Computed values

r²SCAN+U+rVV10 predicts that Cs3AgCo2Br8 (P-3m1) has an electron effective mass for density of states calculations of 3.7 m_e, an effective density of states at the conduction band edge at 300 K of 1.8e+20 cm⁻³, an E(next same-spin CB) − E(lowest CB) of 0.11 eV, a m_h* of 2.1 m_e, a DOS effective mass m*_DOS (holes) of 3.8 m_e and a 300 K effective density of valence-band states N_V of 1.9e+20 cm⁻³.
DFT (r2SCAN) gives Ag3SF (P21/c, No. 14) an electron effective mass for density of states calculations of 0.72 m_e, an effective density of states at the conduction band edge at 300 K of 1.5e+19 cm⁻³, an energy difference between the first and second conduction bands of 1.08 eV, a m_h* of 1.0 m_e, a DOS effective mass m*_DOS (holes) of 1.3 m_e and a 300 K effective density of valence-band states N_V of 3.6e+19 cm⁻³.
DFT (r2SCAN) gives SmBiO3 (C2/m) an electron effective mass for density of states calculations of 0.56 m_e, an effective density of states at the conduction band edge at 300 K of 1.1e+19 cm⁻³, an energy difference between the first and second conduction bands of 0.96 eV, a m_h* of 1.8 m_e, a DOS effective mass m*_DOS (holes) of 3.1 m_e and a 300 K effective density of valence-band states N_V of 1.4e+20 cm⁻³.
r²SCAN+rVV10 predicts that KAg5Cl8 (P-1) has an electron effective mass for density of states calculations of 4.9 m_e, an effective density of states at the conduction band edge at 300 K of 2.7e+20 cm⁻³, an E(next same-spin CB) − E(lowest CB) of 3.08 eV, a m_h* of 2.4 m_e, a DOS effective mass m*_DOS (holes) of 7.0 m_e and a 300 K effective density of valence-band states N_V of 4.7e+20 cm⁻³.
r²SCAN+rVV10 gives K4LaCe3S8 (R-3m, No. 166) an electron effective mass for density of states calculations of 2.8 m_e, an effective density of states at the conduction band edge at 300 K of 1.1e+20 cm⁻³, an E(next same-spin CB) − E(lowest CB) of 0.00 eV, a separation between the spin-up and spin-down conduction band minima of 0.12 eV, a DOS effective mass m*_DOS (holes) of 24 m_e and a 300 K effective density of valence-band states N_V of 2.9e+21 cm⁻³.
r²SCAN+rVV10 gives Rb2PtI4Br2 (I4/mmm, No. 139) an electron effective mass for density of states calculations of 0.68 m_e, an effective density of states at the conduction band edge at 300 K of 1.4e+19 cm⁻³, an energy difference between the first and second conduction bands of 1.16 eV, a m_h* of 0.79 m_e, a DOS effective mass m*_DOS (holes) of 1.6 m_e and a 300 K effective density of valence-band states N_V of 5.1e+19 cm⁻³.
r²SCAN+rVV10 predicts that RbGdBeSe3 (Cmcm, No. 63) has an electron effective mass for density of states calculations of 0.89 m_e, an effective density of states at the conduction band edge at 300 K of 2.1e+19 cm⁻³, an E(next same-spin CB) − E(lowest CB) of 0.09 eV, a m_h* of 0.77 m_e, a DOS effective mass m*_DOS (holes) of 1.6 m_e and a 300 K effective density of valence-band states N_V of 5.3e+19 cm⁻³.
r²SCAN+U gives Na2CaNiF6 (P21/c, No. 14) an electron effective mass for density of states calculations of 20 m_e, an effective density of states at the conduction band edge at 300 K of 2.3e+21 cm⁻³, an E(next same-spin CB) − E(lowest CB) of 0.00 eV, a separation between the spin-up and spin-down conduction band minima of 0.38 eV, a m_h* of 35 m_e and a DOS effective mass m*_DOS (holes) of 21 m_e.
r²SCAN+rVV10 gives SrSe2 (C2/c, No. 15) an electron effective mass for density of states calculations of 1.0 m_e, an effective density of states at the conduction band edge at 300 K of 2.7e+19 cm⁻³, an energy difference between the first and second conduction bands of 0.18 eV, a m_h* of 1.2 m_e, a DOS effective mass m*_DOS (holes) of 3.3 m_e and a 300 K effective density of valence-band states N_V of 1.5e+20 cm⁻³.
DFT (r2SCAN) gives BaYb(CN2)Cl2 (Cm, No. 8) an electron effective mass for density of states calculations of 0.84 m_e, an effective density of states at the conduction band edge at 300 K of 1.9e+19 cm⁻³, an energy difference between the first and second conduction bands of 0.28 eV, a DOS effective mass m*_DOS (holes) of 45 m_e, a 300 K effective density of valence-band states N_V of 7.5e+21 cm⁻³ and a ΔE(VB1–VB2) of 0.01 eV.
r²SCAN+rVV10 gives LiAg3HfTe4 (P-43m) an electron effective mass for density of states calculations of 3.0 m_e, an effective density of states at the conduction band edge at 300 K of 1.3e+20 cm⁻³, an energy difference between the first and second conduction bands of 0.20 eV, a m_h* of 0.61 m_e, a DOS effective mass m*_DOS (holes) of 1.3 m_e and a 300 K effective density of valence-band states N_V of 3.9e+19 cm⁻³.
r²SCAN+rVV10 gives CsCoScSe3 (Cmcm, No. 63) an electron effective mass for density of states calculations of 5.8 m_e, an effective density of states at the conduction band edge at 300 K of 3.5e+20 cm⁻³, an E(next same-spin CB) − E(lowest CB) of 0.00 eV, a m_h* of 0.79 m_e, a DOS effective mass m*_DOS (holes) of 1.9 m_e and a 300 K effective density of valence-band states N_V of 6.4e+19 cm⁻³.